With harmonic transition-state theory on rev-vdW-DF2, we obtain for the reaction C2H6* → C2H5* + H* on Ir(100) (remark: this method missed its lab check on barriers) a log10 of the forward rate constant in s⁻¹ (200 °C) of 9.4, a log10 of the forward rate constant in s⁻¹ (300 °C) of 9.8, a log10 of the forward rate constant in s⁻¹ (400 °C) of 10.1, a log10 of the backward rate constant in s⁻¹ (300 °C, per site at unit coverages) of 6.5 and a log10 of the reaction probability per collision from the gas (300 °C) of -1.7.

Calculations on the reaction HCOOH* → CHOH* + O* on Ru(0001) precovered with 5.9 CH3 per nm² (1.02 nm² cell) with harmonic transition-state theory on rev-vdW-DF2 (remark: this method missed its lab check on clean surfaces' barriers) yield a log10 of the forward rate constant in s⁻¹ (200 °C) of 2.2, a log10 of the forward rate constant in s⁻¹ (300 °C) of 3.9 and a log10 of the forward rate constant in s⁻¹ (400 °C) of 5.1.

Calculations on the reaction BHCl2* → BHCl* + Cl* on Rh(100) with harmonic transition-state theory on optB88-vdW//rev-vdW-DF2 (remark: the same calculation in rev-vdW-DF2 missed its lab check on barriers; further bonds break past the saddle) yield a log10 of the forward rate constant in s⁻¹ (200 °C) of 12.7, a log10 of the forward rate constant in s⁻¹ (300 °C) of 12.7, a log10 of the forward rate constant in s⁻¹ (400 °C) of 12.7, a log10 of the backward rate constant in s⁻¹ (300 °C, per site at unit coverages) of 8.1 and a log10 of the reaction probability per collision from the gas (300 °C) of 0.0.

Calculations on H₂O(ads) → OH(ads) + H(ads) on Mo(321) at a C₆H₆ precoverage of 1.2 nm⁻² (1.67 nm² of surface per periodic cell) with harmonic transition-state theory on r2SCAN+rVV10//rev-vdW-DF2 (remark: the same calculation in rev-vdW-DF2 missed its lab check on clean surfaces' barriers) yield a log10 of the forward rate constant in s⁻¹ (200 °C) of 10.1, a log10 of the forward rate constant in s⁻¹ (300 °C) of 10.6, a log10 of the forward rate constant in s⁻¹ (400 °C) of 10.9 and a log10 of the backward rate constant in s⁻¹ (300 °C, per site at unit coverages) of -6.1.